Cu substituting for Al at the (101)[010] symmetric tilt grain boundary in θ-CuAl2, one antisite atom per 0.92 nm² by DFT (PBEsol) (remark: not checked against measurements; a lower structure of the clean boundary exists) → Rice-Wang change in the work of separation per antisite atom (negative if embrittling) (antisite atom left where the cleavage finds it) 0.55 eV
gaseous AsMe3, name: trimethylarsine by ωB97M-V without VV10//ωB97X-D3(BJ) → dipole moment 0.86 D
F-for-Te substitution in a freestanding 2H-phase MoTe2 monolayer by dielectric-dependent range-separated hybrid r2SCAN → highest stable charge 1 e, lowest stable charge -1 e
t-ZrO2 (112) slab in vacuum (P42/nmc, 8 cation layers), indexed on a 3.6 × 3.6 × 5.2 Å cell, with 3 NH3 taken up on each face per 37 Å² cell by one-shot HSE06 on r2SCAN+rVV10 orbitals and geometries (remark: not checked against measurements; it may have no barrier to the lower form; some molecules are loosely bound and turn easily; sensitive to the arrangement of H; only metastable; the k-mesh can miss a band edge) → ionisation energy (mean of both faces) 5.61 eV, electron affinity (mean of both faces) 0.68 eV, calculated band gap (counting any surface states) 4.9 eV
gas-phase reaction Rh(MeCp)(cod) + NH3 → Rh(NH2)(cod) + MeCpH, cod: 1,5-cyclooctadiene by ωB97M(2)//PBE0-D3(BJ) (remark: not checked against measurements) → reaction enthalpy at 298 K 239.3 kJ/mol
isolated Al⁰–Re⁰ atom pair, lowest electronic state found, head-on collision, by centre-of-mass energy by scalar-relativistic r2SCAN (remark: not checked against measurements) → distance of closest approach (at 300 eV) 0.786 Å, distance of closest approach (at 1000 eV) 0.555 Å, distance of closest approach (at 3000 eV) 0.3859 Å
AlN (wurtzite), Zr content 6.25% of cation sites, compensating cation vacancies 2.08% of cation sites, (0001) film at +3% biaxial strain, one quasi-random Al44Zr3N48 cell, single domain by DFT-LDA (remark: the same calculation in r2SCAN+rVV10 missed its lab check) → piezoelectric constant d33,f of a clamped film (along its normal) 14.27 pm/V
the gas-phase ligand exchange Cu(Me-amd) + BH3 → CuH + BH2N(C(CH3)(NCH3))(CH3), Me-amd: N,N'-dimethylacetamidinate by CCSD(T)//ωB97X-D3(BJ) (remark: not checked against measurements) → reaction enthalpy at 298 K -79.5 kJ/mol
amorphous oxide with a metal composition of In:Ga:Zn = 3:1:2, Ga atom (bonded to 4 O; 3.60 Å from the defect) at interstitial H (charge -1; as H on metal; nearest metals Zn at 1.8 Å, In at 1.9 Å, In at 2.8 Å, Zn at 3.1 Å and Ga at 3.3 Å) by HSE06 on r2SCAN geometries (remark: such values missed their lab check; a learned potential made the glass; usually not the lowest form at this charge; the sign means little, as η is near 1) → quadrupole coupling C_Q of ⁷¹Ga 15.1 MHz
perovskite SrTiO3 with 4 Y for Sr and 4 Al for Ti in 8 formula units, one quasi-random cell, stress-free, space group P1, pseudocubic axes a ≤ b ≤ c by DFT-LDA (remark: the same calculation in PBEsol on the r2SCAN+rVV10 structure missed its lab check) → optical permittivity along a 5.13, optical permittivity along b 5.15, optical permittivity along c 5.06
elementary step cyclo-C5* → CCCCC* on the Ir(211) surface, ring-C5: a ring of bare carbon atoms by harmonic transition-state theory on rev-vdW-DF2 (remark: this method missed its lab check on barriers) → log10 of the forward rate constant in s⁻¹ (200 °C) 7.0, log10 of the forward rate constant in s⁻¹ (300 °C) 8.2, log10 of the forward rate constant in s⁻¹ (400 °C) 9.0, log10 of the backward rate constant in s⁻¹ (300 °C) -5.4
Ru(0001) under 3% of biaxial compression by RPBE → work function 5.0 eV
Si-N bond breaking by H2O (H3PO4-assisted, aqueous, Si3N4 cluster model Si(NH2)3-NHSi(NH2)3), 3 further explicit waters, etchant at 1 mol/L, associative path by PBE0-D3(BJ)/SMD//B3LYP-D4 (remark: this method missed its lab check) → Gibbs energy of the reactant complex relative to the separated reactants (25 °C) -48.2 kJ/mol, Gibbs energy of the first transition state relative to the separated reactants (Si-O forms, 25 °C) -15.2 kJ/mol, Gibbs energy of the first intermediate relative to the separated reactants (adduct, 25 °C) -36.1 kJ/mol, Gibbs energy of the second intermediate relative to the separated reactants (adduct, 25 °C) -45.4 kJ/mol, Gibbs energy of the third transition state relative to the separated reactants (H transfer, 25 °C) -40.4 kJ/mol, Gibbs energy of the third intermediate relative to the separated reactants (adduct, 25 °C) -67.6 kJ/mol
Si2N2O in non-crystalline form, reaction Si-O + HF → Si-F + H-O of one molecule with one Si-O bond, at one 1.61 Å bond picked as typical, with the attacked Si bonded to 3 O and 1 N, and the leaving O to 2 Si at an angle of 122° to the bond, in the product by r2SCAN+rVV10 (remark: a learned potential made the glass; the attacked bond doesn't fully break) → Bader charge of the attacked Si 3.22 e, Bader charge of the leaving O -1.54 e, Bader charge of the molecule's F -0.88 e, Bader charge of the transferred H 0.65 e
the reaction Ru(Me-amd)2(CO)2(g) + 2 SiH3Cl(g) → RuSi(s) + 2 CH3NCCH2(g) + SiCl2(g) + 2 HCN(g) + 2 CO(g) + 6 H2(g), Me-amd: N,N'-dimethylacetamidinate by RPBE//rev-vdW-DF2 (remark: this method missed its lab check, putting depositions too far uphill) → electronic reaction energy 7.41 eV, reaction free energy with each gas at 1 bar (200 °C) -0.46 eV, reaction free energy with each gas at 1 bar (300 °C) -1.84 eV, reaction free energy with each gas at 1 bar (400 °C) -3.22 eV
initially clean bixbyite Y2O3(111) after adsorption of 0.5 HCl/nm², 1.94 nm² cell by r2SCAN+rVV10 → shift of the vacuum level from the unmodified surface (against the potential deep in the slab) 0.05 eV
amorphous In-Ga-Zn oxide (In:Ga:Zn = 1:4:1), Ga atom (bonded to 5 O at 1.84 to 2.27 Å), defect-free, quenched sample 1 by HSE06 on r2SCAN geometries (remark: such values missed their lab check; a learned potential made the glass) → quadrupole coupling C_Q of ⁷¹Ga -15.7 MHz
Ir(CH2CHCH) adsorbed on Al/Ir-terminated IrAl(110) by r2SCAN+rVV10//rev-vdW-DF2 (remark: the same calculation in rev-vdW-DF2 missed its lab check) → formation energy (against Ir(s), CH4(g) and H2(g)) 3.84 eV
Al-for-Si substitution in the Ru(0001)/a-SiO2/Ru(0001) stack (excess O: 1.1 nm⁻²), 5.0 Å from the electrode's outer plane at interface 1, in the amorphous SiO2, at a site bonded to 4 O, 10.5×10¹³ per cm² by r2SCAN meta-GGA (remark: one site in one model; includes another atom's leaving its site) → number of Bader electrons that the electrode gains from the defect -0.64, Bader charge of the Al atom 2.58 e, length of the Al atom's shortest bond, to O 1.68 Å
model native oxide of W: a-WO3, 4.1 OH nm⁻², reaction O-[C5H13O2Si]* + Hf(NMe2)4 → O-Hf(NMe2)3* + [C5H13O2Si]NMe2 (Hf(NMe2)4 = tetrakis(dimethylamido)hafnium) at a full inhibitor layer of trimethoxy(propyl)silane (bound by Si(nPr)(OMe)3 + H* → SiC5H13O2* + CH4O; 2.0 per nm²), 1.46 nm² cell by r2SCAN+rVV10 (remark: not checked against measurements; from a constrained structure, not a true saddle; its electronic state is in doubt; one patch of a glass that a learned potential made) → activation barrier (from the adsorbed state) 2.16 eV
zinc-blende GeSi, vanadium at an interstitial site, an ordered alloy, net spin 4 μB at charge +1 and 3 μB at charge 0, in a metastable form at charge 0 by DD-r2SCAN (remark: a lower electronic state was found) → transition level above valence band (+1/0) 1.05 eV, transition level below conduction band (+1/0) 0.04 eV
B + CO dissociation channel of the isolated B(CO) molecule by r2SCAN-D4//ωB97X-D3(BJ) (remark: not checked against measurements) → bond dissociation energy at 0 K 1.92 eV
one H2O molecule on free-standing monolayer 1H-WSe2 with two Se vacancies, one in each face and as close as they can be, dissociated and chemisorbed by r2SCAN+rVV10 (remark: one such state, which may not be the lowest) → largest displacement of an atom of the sheet 0.24 Å, net spin moment 0.00 μB
180°-twisted heterobilayer of SnS2 atop HfS2 sliding from the stacking sequence AbC AcB to AbC BaC, sites lettered from the bottom, anions in capitals, strained to a common lattice by DFT-LDA (remark: not checked against measurements; the LDA lacks long-range dispersion) → interlayer binding energy (in AbC AcB stacking) 11.31 meV/Å²
SiO2/Si0.75Ge0.25(110) system with the in-plane lattice parameter fixed to that of Si, Si atom (bonded to 3 O at 1.61 to 1.64 Å and 1 Si at 2.38 Å; 1.1 Å from the defect's centre; 4.1 Å into the amorphous SiO2 from the interface) at an O vacancy (charge 0; 4.7 Å into the amorphous SiO2 from the interface) in a stack by PBEsol ΔSCF on HSE06 geometries (remark: atoms' shifts narrowly missed their lab check; one small model of the interface; the frozen core made Si's shifts 12% too large in test molecules; includes this model's interface dipole) → core-level Si 2p binding-energy shift (relative to the mean line inside the Si0.75Ge0.25 without the defect) 2.86 eV, initial-state part of the Si 2p shift (relative to the mean line inside the Si0.75Ge0.25 without the defect) 0.98 eV, final-state (screening) part of the Si 2p shift (relative to the mean line inside the Si0.75Ge0.25 without the defect) 1.88 eV
amorphous indium-zinc oxide (1:5 In:Zn), Zn atom (bonded to 4 O; 3.62 Å from the defect) at an O vacancy holding one H (charge +1; as H on metal; the missing O was bonded to 1 In and 4 Zn; nearest metals Zn at 1.8 Å, Zn at 2.2 Å, In at 2.2 Å, Zn at 2.6 Å and Zn at 2.7 Å) by r2SCAN meta-GGA (remark: such values missed their lab check; a learned potential made the glass) → quadrupole coupling C_Q of ⁶⁷Zn -22.7 MHz, field-gradient asymmetry η 0.54
Si, C-H pair (C_i–H_i), charge +1, Cs symmetry, local vibrational mode: the 5th highest of 7 by r2SCAN meta-GGA → share of the mode's kinetic energy (on the defect's C) 0.74, share of the mode's kinetic energy (on a Si 1.92 Å from the defect's C, the higher in share of 2 such) 0.11, share of the mode's kinetic energy (on a Si 1.92 Å from the defect's C, the lower in share of 2 such) 0.10, share of the mode's kinetic energy (on the defect's H) 0.04, angle of the motion from a ⟨110⟩ direction (for the defect's C) 0 degrees
Rh lattice-matched in-plane to an Au(110) substrate by rev-vdW-DF2 (remark: the same calculation in r2SCAN+rVV10 missed its lab check on wetting) → energy per atom to add monolayer 1 from the unstrained bulk metal (negative if it wets) 1.24 eV, energy per atom to add monolayer 2 from the unstrained bulk metal 0.38 eV, change in surface energy from the first monolayer, against the bulk metal 1.65 J/m², binding energy per atom of the first monolayer against free atoms (positive if bound) 4.87 eV, energy per atom to bury the first monolayer under the substrate's top layer -0.43 eV
gaseous Si(OH)(OtBu)3, name: tris(tert-butoxy)(hydroxy)silane by ωB97X-D3(BJ) → zero-point energy 10.832 eV
bare Ag(111) substrate, ordered monolayer of the phosphonic acid C10H6F17O3P (R-PO(OH)2 → RPO3H* + ½ H2, R = 1H,1H,2H,2H-perfluorodecyl), 2.32 molecules per nm², 1 per cell by optB88-vdW on rev-vdW-DF2 geometries (remark: this kind of calculation missed its lab check; such changes were mostly too negative; noisy by about 0.05 eV) → change in work function on coating 0.81 eV
OH-terminated a-SiO2, 4.1 OH/nm², etch step (*O)3Si(OH) + HF(g) + H2O(g) → (*O)3SiF + H2O(g) + H2O(g) (HF replacing OH, with H2O as the proton's relay), at a site where one Si atom starts bonded to O at 1.59, O at 1.61, O at 1.64, O at 1.65 Å, 1.45 nm² cell by r2SCAN+rVV10 (remark: not checked against measurements; one patch of a glass that a learned potential made; one site of one small amorphous model; the surface is metastable, as it has a lower form) → co-adsorption energy of both molecules before reaction (negative if bound) -1.41 eV, reaction energy (from the separated reactants to the separated products) -0.29 eV, reaction energy (from the separated reactants to the adsorbed products, before desorption) -1.05 eV, desorption energy of both gaseous products 0.76 eV
amorphous indium-zinc oxide (2:1 In:Zn), O atom (bonded to 2 In and 2 Zn; 2.66 Å from the defect) at interstitial H (charge -1; as H on metal; nearest metals Zn at 1.6 Å, Zn at 1.7 Å, In at 3.0 Å, Zn at 3.3 Å and In at 3.4 Å) by r2SCAN meta-GGA (remark: not checked against measurements; a learned potential made the glass; usually not the lowest form at this charge; without the cell's charged background, about 0.2 eV higher per unit of positive charge; with the core hole its sign may differ) → initial-state O 1s binding-energy shift (relative to its element's mean in the defect-free film) -0.50 eV, initial-state O 1s binding-energy shift (relative to the same atom without the defect) -0.16 eV